[r2SCAN+rVV10] Pt2Al (Fm-3m, no. 225): ρ = 14.53 g/cm³, atomization energy per atom = 6.16 eV/atom, N(EF) = 0.32 per eV per atom
[DFT-PBE] AlB2-type BaGa2 (P6/mmm), (0001) surface: work function = 1.53 eV
[DFT-r2SCAN] HfO2: monoclinic HfO2 with 1 F, 3 O and 1 Si added, and 1 Hf removed, in charge state −1, structure 467b0a: E − E_start = -0.10 eV
[DFT-r2SCAN] BaCu (Pnma, no. 62): ΔHf = 0.01 eV/atom